First-principles data

sinoite (Si2N2O), oxygen–silicon divacancy (v_O–v_Si), charge -3, spin 1/2, about C1 symmetry, nucleus: O with 2 Si at 1.63 Å, 3.75 Å from the atom with the most spin; hybrid DFT (HSE06); principal component of A(¹⁷O) with the smallest absolute value: -4.05 MHz; ¹⁷O HFC principal value A_ii (second largest in magnitude): -4.16 MHz; principal component of A(¹⁷O) with the largest absolute value: -5.13 MHz; core contribution to the ¹⁷O Fermi contact term: 0.12 MHz
amorphous In-Zn oxide (In:Zn = 1:3), Zn atom (bonded to 4 O; 3.50 Å from the defect) at an O vacancy holding one H (charge +1; as H on metal; the missing O was bonded to 1 In and 3 Zn; nearest metals In at 1.9 Å, Zn at 2.0 Å, Zn at 2.0 Å, Zn at 2.3 Å and Zn at 3.4 Å); LAK on r2SCAN geometries (remark: such values missed their lab check; a learned potential made the glass; includes a lasting rearrangement of the glass; the sign means little, as η is near 1); zinc-67 quadrupolar coupling C_Q: 10.1 MHz
F–F pair (neutral atoms, isolated), lowest-energy electronic solution found, head-on encounter, energy as E_CM; scalar-relativistic Hartree-Fock (remark: not checked against measurements); classical turning point at 3000 eV: 0.1562 Å
N on O's site in amorphous Ga-Zn oxide (Ga:Zn = 1:5), at an O site originally bonded to Zn at 1.89 Å, Zn at 1.94 Å, Zn at 1.96 Å, Zn at 2.19 Å; HISS (remark: a learned potential made the glass; not checked against measurements, and a related check on crystals missed; one site in one model); O vacancy filling energy relative to ½N2 (q = 0 empty, q = -1 filled, E_F at the CBM, negative if exothermic): 0.07 eV; O vacancy filling energy relative to ½N2 (q = +2 empty, q = -1 filled, E_F at the CBM, negative if exothermic): -1.11 eV
Li and Ta co-doped wurtzite AlN (16.7% and 16.7% of cation sites, respectively), fully relaxed, single Al32Li8Ta8N48 SQS, single domain; DFT-PBEsol (remark: not checked against measurements); piezoelectric stress constant e31: -0.69 C/m2; piezoelectric stress constant e15: -0.12 C/m2; e31,f: -4.92 C/m2
tetragonal MoSi2 in No. 139, isolated 1.17 nm thick (001) slab, [010] transport at 300 K, 9 atomic layers, two Si-terminated surfaces with an as-cut outer Si–Mo interlayer distance of 1.29 Å; DFT (r2SCAN) (remark: not checked against measurements); width-normalized ballistic conductance: 3.39 G₀/nm; ballistic conductance normalised to cross-sectional area: 0.224 ×10¹⁵ S/m²; ballistic G/A as a fraction of the bulk value: 2.07; electrical conductivity normalized to the bulk value for the same constant relaxation time: 1.86
bare TiN(100), N atom (bonded to H and 2 C) of intact adsorbed imidazole, coverage 0.86 per nm²; PBEsol ΔSCF on r2SCAN+rVV10 geometries (remark: not checked against measurements; the hole is probably overscreened in this small cell; a charge-transfer final state, so the main line may lie higher); core-level N 1s binding-energy shift (relative to N bonded to H and 2 C in gaseous imidazole, after adding the adsorbate-free surface's work function): -2.00 eV
polar orthorhombic (Pca21) HfO2 with N on 1.56% of the anion sites and F on 1.56% of the anion sites, stress-free, Hf32O62NF cell, single domain, axis 1 the long one and 3 along the polarization as counted from fluorite; DFT (r2SCAN) (remark: not checked against measurements); piezoelectric tensor component d33: -1.3 pm/V; piezoelectric tensor component d31: -3.5 pm/V; piezoelectric tensor component d32: -1.7 pm/V; piezoelectric tensor component d15: -3.2 pm/V; piezoelectric tensor component d24: 6.3 pm/V; effective piezoelectric coefficient d33,f of a clamped film along c: -2.80 pm/V